Calculated properties

(111) face of copper, initially clean, with 9.1 Cl per nm² added, one impact of a neutral 25 eV Ar atom, normal incidence, aimed 0.1 Å from the highest Cu atom, on a line passing 1.83 Å from Cl 1.6 Å above the top and 1.97 Å from Cl 1.6 Å above the top, slab at 0 K, at the moment of greatest force on the projectile
functional: PBEsol on r²SCAN geometries
remark: not checked against measurements; one trajectory, not a mean
E_pot − E_pot(slab at rest, projectile at ∞): 10.91 eV

low-cristobalite SiO₂(101) carrying 4.9 single silanol (≡Si–OH) sites per nm², etch step (*NH)2(*O)SiF + HF(g) + H2O(g) → (*NH)2SiF2 + *OH + H2O(g) (HF breaking the Si-O back bond, with H2O as the proton's relay; NH in place of two of the site's O neighbours), cell area 1.63 nm²
functional: HSE06-D3(BJ)//r²SCAN+rVV10 with a CCSD(T) cluster correction
remark: r2SCAN+rVV10 missed its lab check on barriers; a lower path may exist
activation energy from the adsorbed state: 1.99 eV
saddle-point energy relative to the separated-reactant asymptote: 0.89 eV
activation energy of the reverse reaction starting from the adsorbed products: 1.56 eV

baddeleyite-type HfO₂, (V_{O}–Ba_{Hf}) defect complex, defect charge -3, S = 1/2, O position (3 × Hf, d_avg = 2.08 Å), ~C1 point symmetry
functional: HSE06
integrated spin density summed over all Ba sites: 0.02 electrons
integrated spin density summed over all Hf sites: 0.64 electrons
integrated spin density summed over all O sites: 0.33 electrons

a-InGaZnO₄, O atom (neighbours In at 2.06 Å (which has 4 O), In at 2.07 Å (4 O), In at 2.17 Å (6 O); 2.48 Å from the defect) at an O vacancy (charge +2; the missing O was bonded to 3 In; nearest metals In at 2.1 Å, In at 2.2 Å, In at 2.4 Å, Ga at 3.2 Å and In at 3.3 Å)
functional: r²SCAN ΔSCF
remark: not checked against measurements; a learned potential made the glass; without the cell's charged background, about 0.2 eV higher per unit of positive charge
O 1s BE shift vs. mean O BE of the defect-free film: 0.22 eV

interstitial H near the Ge(001)/HfO₂ interface, 3.8 Å into the amorphous HfO2 from interface 1, the upper (001) face of Ge against HfO2, bonded to 1 O at charge +1, bonded to 3 Hf at charge -1
functional: HISS
remark: one site in one model; shallow levels aren't counted; includes a wider rearrangement of the stack; its depth differs with its charge
defect charge stable across the Ge bandgap: 1 e

dissociation of adsorbed cyclo[CH(O)CHCHCHCH] into cyclo[CCHCH(O)CHCH]* and H* on Ir(100)
functional: harmonic transition-state theory on r²SCAN+rVV10//rev-vdW-DF2
remark: the same calculation in rev-vdW-DF2 missed its lab check on barriers
base-10 logarithm of the forward reaction rate constant in s⁻¹ at 200 °C: 5.6
base-10 logarithm of the forward reaction rate constant in s⁻¹ at 300 °C: 6.9
base-10 logarithm of the forward reaction rate constant in s⁻¹ at 400 °C: 7.9
log10(k_rev/s⁻¹) at 300 °C, per site at unit coverages: 7.5

a-In₂O₃, In atom (bonded to 6 O; 3.24 Å from the defect) at two interstitial H from a split H2 (charge 0; as one H on metal and a hydroxyl; the metals nearest to either H are In at 1.9 Å, In at 2.1 Å, In at 2.6 Å, In at 2.6 Å and In at 3.1 Å)
functional: r²SCAN
remark: such values missed their lab check, which had only other elements; a learned potential made the glass; includes a lasting rearrangement of the glass; the sign means little, as η is near 1
¹¹⁵In nuclear quadrupole coupling constant (C_Q): 147 MHz
electric field gradient asymmetry parameter: 0.92

4H-SiC, Ag_{Si} center, 4H polytype, charge -1, spin 1, on the hexagonal site of Si, about C3v symmetry, nucleus: Ag with 4 C at 2.13 to 2.15 Å, part of the defect, 2.14 Å from the atom with the most spin
functional: PBEsol on HSE06 geometries
spin density integrated over the atom's Voronoi cell: 0.343 electrons

hydroxylated (0001) surface of α-Al₂O₃ at a bridging OH coverage of 15.3 nm⁻², band of the C-C stretch of CH2 bonded to C and Si (mixed with the rock of CH3 bonded to C; the higher in wavenumber of 2 such; one mode per cell) at the reacting site after the step O-H* + Si(nPr)Cl3 → O-Si(nPr)Cl2* + HCl, 1.4 nm² surface cell
functional: rev-vdW-DF2
remark: the product may have lower forms
d_avg of the bonds involved in the stretching mode: 1.537 Å

wurtzite GaN in P63mc, Be on Ga's site next to Fe on Ga's site, in its lowest form at each charge
functional: HSE06
remark: not checked against measurements
P_min (q = +1, EF at VBM), lowest principal value of the elastic dipole tensor Pij (P > 0 for expansion): -10.0 eV
middle principal elastic dipole moment at charge +1, Fermi level at VBM (sign convention: positive expands the crystal): -6.0 eV
maximum eigenvalue of the elastic dipole tensor Pij for q = +1 and EF = E_VBM (positive = expansive): -3.0 eV

MoO₂Cl₂ adsorbed on Mo(321) with an B precoverage of 16.2 nm⁻², supercell area of 1.11 nm²
functional: rev-vdW-DF2
remark: this method missed its lab check on clean surfaces; it may split as it lands; an adsorbed state may be short-lived; the search may have missed a lower arrangement of the layer
adsorption energy difference from the bare surface (positive if weaker): 2.74 eV

Si(100)-(2×1), with one F on each dimer atom, surface Si atom (bonded to H and 3 Si; 1.5 Å below the adsorbate-free surface's top heavy atom) beside reacted SiH3(NMe2) (split into C2H8FNSi (with F from the slab, with no bond to the surface) and H (on Si)), coverage 0.85 per nm²
functional: HSE06 ΔSCF on r²SCAN+rVV10 geometries
remark: its lab check passed, but had no case like this; other products may be lower
binding energy Eb of the silicon 2p3/2 level with respect to the vacuum level of the surface without adsorbates (calibrated to one measured line): 105.84 eV
EB(Si 2p3/2) − EB(substrate Si 2p3/2): 0.12 eV